DFT results

rutile stannic oxide (P4_2/mnm, tetragonal), F–Zn defect pair (F_O–Zn_Sn), charge 0, spin 1/2, about Cs symmetry, nucleus: F with 2 Sn at 2.11 to 2.12 Å, part of the defect, 3.33 Å from the atom with the most spin
functional: r2SCAN on HSE06 geometries
remark: in a test radical the isotropic part was over 25% off the all-electron value
¹⁹F isotropic hfc constant: -3.23 MHz
anisotropic hf coupling A_aniso of ¹⁹F (A∥ = A_iso + 2A_aniso): 0.90 MHz